Simulation summary

Task: estimate the DD-r²SCAN result for F incorporated on the O sublattice (FO) in hafnium zirconium oxide HfZrO$_{4}$ (Pc) (on the O sublattice with 1 Hf and 2 Zr neighbours, average bond length 2.11 Å, total magnetization 1 μB for q = 0 and 0 μB for q = -1) (remark: a lower electronic state was found; such values missed their lab check).
Answer: vertical excitation energy from the defect level to the CBM, initial charge state -1 1.90 eV

Q: What does DFT (r2SCAN) give for C on La's site in hexagonal La2O3 (P-3m1) (net spin 1 μB at charge +2 and 0 μB at charge +1) (remark: the same atoms are lower as another defect; the host also self-traps holes; such energies were too low in their lab check)?
A: The optical ionization energy (vertical) for hole detrapping from charge +2 is 1.25 eV.

Q: What does DD-r²SCAN give for C on Al's site in wurtzite AlN (P63mc) (net spin 0 μB at charge -1 and 1 μB at charge -2, in a metastable form at charge -1) (remark: it has rearranged away from the named sites; one charge is never the lowest (negative U); such values missed their lab check)?
A: The vertical excitation energy from the defect level to the CBM, initial charge state -2 is 2.88 eV and the classical (Franck-Condon) emission energy for radiative hole capture at charge -2 is 3.77 eV.

Q: What does DD-r²SCAN give for an interstitial Rh atom (Rh$_{i}$) in gallium arsenide GaAs (N↑ − N↓ equivalent to 1 μB at q = 0 and 0 μB at q = -1) (remark: such values missed their lab check)?
A: The vertical excitation energy from the defect level to the CBM, initial charge state -1 is 0.71 eV and the classical (Franck-Condon) emission energy for radiative hole capture at charge -1 is 0.64 eV.

Task: estimate the HISS result for a S–F defect pair (S$_{Si}$–F$_{i}$) in Si (N↑ − N↓ equivalent to 0 μB at q = +1 and 1 μB at q = 0) (remark: it has rearranged away from the named sites; such values missed their lab check).
Answer: vertical excitation energy from the defect level to the CBM, initial charge state 0 0.06 eV, classical (Franck-Condon) emission energy for radiative hole capture at charge 0 1.36 eV and optical ionization energy (vertical) for hole detrapping from charge +1 1.39 eV

Task: estimate the hybrid DFT (HSE06) result for Au on Ge's site in rutile GeO2 (P42/mnm) (net spin 1 μB at charge 0 and 2 μB at charge -1) (remark: such energies were too low in their lab check).
Answer: vertical excitation energy from the defect level to the CBM, initial charge state -1 2.23 eV and classical (Franck-Condon) emission energy for radiative hole capture at charge -1 1.54 eV

Q: What does hybrid DFT (HSE06) give for Fe incorporated on the Y sublattice (FeY) in cubic Y$_{2}$O$_{3}$ (on Y bonded to 6 O at 2.28 Å on average, magnetization 4 μB per cell at charge +1 and 5 μB per cell at charge 0) (remark: the host also self-traps holes; such energies were too low in their lab check)?
A: The optical ionization energy (vertical) for hole detrapping from charge +1 is 2.30 eV.

Q: What does DD-r²SCAN give for a S–N defect pair (S$_{C}$–N$_{i}$) in 4H-SiC (P6$_{3}$mc) (C_h site, net magnetic moment 1 μB at q = 0 and 0 μB at q = -1, not the lowest-energy form but a metastable one at q = -1) (remark: one charge is never the lowest (negative U); such values missed their lab check)?
A: The vertical excitation energy from the defect level to the CBM, initial charge state -1 is 0.62 eV and the classical (Franck-Condon) emission energy for radiative hole capture at charge -1 is 2.88 eV.

Task: estimate the DFT (r2SCAN) result for a Ga–O defect pair (Ga$_{Zn}$–O$_{i}$) in indium gallium zinc oxide InGaZnO$_{4}$ (P2/m) (cation-ordered cell, M = 1 μB at charge 0, M = 0 μB at charge -1) (remark: one charge is never the lowest (negative U); such energies were too low in their lab check).
Answer: vertical excitation energy from the defect level to the CBM, initial charge state -1 1.75 eV

Q: What does DD-r²SCAN give for N on B's site in h-BN (P63/mmc) (net spin 0 μB at charge 0 and 1 μB at charge -1) (remark: a lower electronic state was found; the same atoms are lower as another defect; such values missed their lab check)?
A: The vertical excitation energy from the defect level to the CBM, initial charge state -1 is 3.59 eV and the classical (Franck-Condon) emission energy for radiative hole capture at charge -1 is 3.15 eV.

Q: What does DFT (r2SCAN) give for an interstitial N atom (N$_{i}$) in monoclinic ZrO$_{2}$ (P2$_{1}$/c) (N↑ − N↓ equivalent to 0 μB at q = +3 and 1 μB at q = +2) (remark: the host also self-traps holes; such energies were too low in their lab check)?
A: The optical ionization energy (vertical) for hole detrapping from charge +3 is 1.65 eV.

Task: estimate the HISS result for a Zr substitutional (ZrC) in diamond (C) (N↑ − N↓ equivalent to 0 μB at q = 0 and 1 μB at q = -1) (remark: such values missed their lab check).
Answer: vertical excitation energy from the defect level to the CBM, initial charge state -1 0.81 eV and classical (Franck-Condon) emission energy for radiative hole capture at charge -1 5.21 eV

Task: estimate the DFT (r2SCAN) result for vanadium (V, which isn't a vacancy) on Sn's site in rutile SnO2 (P42/mnm) (net spin 1 μB at charge 0 and 2 μB at charge -1) (remark: one charge would lose its carrier to a band; such energies were too low in their lab check).
Answer: vertical excitation energy from the defect level to the CBM, initial charge state -1 0.23 eV and classical (Franck-Condon) emission energy for radiative hole capture at charge -1 1.55 eV

Task: estimate the DFT (r2SCAN) result for Ge on Si's site next to P on Si's site in beta-Si3N4 (P63/m) (net spin 0 μB at charge -1 and 1 μB at charge -2, in a metastable form at charge -2) (remark: it has rearranged away from the named sites; one charge is never the lowest (negative U); such energies were too low in their lab check).
Answer: vertical excitation energy from the defect level to the CBM, initial charge state -2 1.75 eV and classical (Franck-Condon) emission energy for radiative hole capture at charge -2 3.24 eV

Q: What does hybrid DFT (HSE06) give for a vacant O site (VO) in wurtzite BeO (P6$_{3}$mc) (spin magnetic moments of 1 and 0 μB in charge states -3 and -4, respectively, metastable in charge state -3) (remark: one charge is never the lowest (negative U); the same atoms are lower as another defect; an unsure charge correction; such energies were too low in their lab check)?
A: The vertical excitation energy from the defect level to the CBM, initial charge state -4 is 2.80 eV and the classical (Franck-Condon) emission energy for radiative hole capture at charge -4 is 6.76 eV.

Q: What does HISS give for a vacant F site (VF) in cubic CaF$_{2}$ (N↑ − N↓ equivalent to 1 μB at q = 0 and 0 μB at q = -1) (remark: such values missed their lab check)?
A: The vertical excitation energy from the defect level to the CBM, initial charge state -1 is 2.35 eV and the classical (Franck-Condon) emission energy for radiative hole capture at charge -1 is 8.24 eV.